Simulation summary

Within GGA-PBE, triclinic sodium orthostannate (P-1) (+2% uniaxial deformation along [001]) is found to have a maximum first-shell bond length around oxygen of 2.010 Å and an average lateral strain of -0.578 %. Within GGA-PBEsol, monoclinic NaLiTi2O4 (C2/m) (-1% isotropic strain within the (001) plane) is found to have a maximum first-shell bond length around oxygen of 2.254 Å and a strain perpendicular to the (001) plane of 0.467 %. TaNbO5 (Pmn21) (+2% uniaxial strain along [001]) was studied in GGA-PBE, where its maximum first-shell bond length around oxygen equals 2.302 Å and its average lateral strain equals -0.669 %. WTiO4 (Pmn21) (at 8 GPa) was studied in r²SCAN, where its maximum first-shell bond length around oxygen equals 2.058 Å and its ΔV/V0 equals -2.934 %. monoclinic zirconium titanate (Cm) (-0.8% uniaxial deformation along [010]) was studied in GGA-PBEsol, where its maximum first-shell bond length around oxygen equals 2.291 Å and its average lateral strain equals 0.223 %. orthorhombic NbMoO5 (Amm2) (at 2 GPa) was studied in GGA-PBE, where its maximum first-shell bond length around oxygen equals 2.089 Å and its ΔV/V0 equals -1.101 %. SnSiO4 (P21) (+1.5% uniaxial strain along [001]) was studied in GGA-PBEsol, where its maximum first-shell bond length around oxygen equals 1.641 Å. GeO2 (C2/c) (+1% biaxial strain in the (001) plane) was studied in GGA-PBEsol, where its maximum first-shell bond length around oxygen equals 1.758 Å and its strain perpendicular to the (001) plane equals -0.312 %.